MACE-MPA-0+D3(BJ) (machine-learned potential) predicts that In3GaP4 (space group P-4m2, No. 115) (+1.6% equibiaxial strain in (001), other strain components zero) has a softest optical mode frequency at q = 0 (negative if unstable) of 64.00 1/cm. PBEsol predicts that CaH2 (space group Fm-3m, No. 225) (at a pressure of 3 GPa) has a softest optical mode frequency at q = 0 (negative if unstable) of 756.9 1/cm. SevenNet-l3i5 (machine-learned potential) gives Nb2WMo3 (space group Cmm2, No. 35) a softest optical mode frequency at q = 0 (negative if unstable) of 40.31 1/cm. MACE-MPA-0 (machine-learned potential) gives Ba2HfO4 (space group I4/mmm) (at 4 GPa) a softest optical mode frequency at q = 0 (negative if unstable) of 87.46 1/cm. SevenNet-l3i5 (machine-learned potential) predicts that SnSiGe (space group Cm, No. 8) (+1.6% equibiaxial strain in (100), other strain components zero) has a softest optical mode frequency at q = 0 (negative if unstable) of 64.95 1/cm. PBE+D3(BJ) predicts that ScAlO3 (space group R3m, No. 160) has a softest optical mode frequency at q = 0 (negative if unstable) of 129.7 1/cm, a mean high-frequency relative permittivity of 4.178, a n_avg (long-wavelength limit, mean over directions) of 2.044 and an extraordinary minus ordinary refractive index of -0.032. PBE gives HgO (space group P63mc, No. 186) a softest optical mode frequency at q = 0 (negative if unstable) of 28.92 1/cm. PBEsol gives t-Se (remark: doubtful: it relaxed to a cell whose proportions differ from the given one's by over 8%) a softest optical mode frequency at q = 0 (negative if unstable) of 126.6 1/cm. PBE predicts that Na3BrI2 (space group P-3m1) has a softest optical mode frequency at q = 0 (negative if unstable) of 43.13 1/cm and a mean high-frequency relative permittivity of 3.194. MACE-MPA-0 (machine-learned potential) predicts that MgZnO2 (space group R-3m, No. 166) (ε_biax = +0.8% in the (0001) plane) has a softest optical mode frequency at q = 0 (negative if unstable) of 150.0 1/cm. PET-MAD-S 1.6 (machine-learned potential) gives La5Pb3 (space group P63/mcm, No. 193) a softest optical mode frequency at q = 0 (negative if unstable) of 26.55 1/cm. PET-OMAD-S (machine-learned potential) predicts that Sc3In2GaN6 (space group C2/m, No. 12) has a softest optical mode frequency at q = 0 (negative if unstable) of 57.41 1/cm. MACE-MPA-0 (machine-learned potential) predicts that FeAg (space group P4/mmm, No. 123) has a softest optical mode frequency at q = 0 (negative if unstable) of 130.8 1/cm. PET-OMat-S (machine-learned potential) predicts that MgAl (space group R-3m, No. 166) (under uniaxial strain of -1% in the [1-100] direction) has a softest optical mode frequency at q = 0 (negative if unstable) of 142.5 1/cm. CHGNet 0.3.0 (machine-learned potential) gives TiTa2NbO8 (space group Immm) a softest optical mode frequency at q = 0 (negative if unstable) of 21.27 1/cm. PBE predicts that SiGe (space group Imm2, No. 44) has a softest optical mode frequency at q = 0 (negative if unstable) of 98.96 1/cm.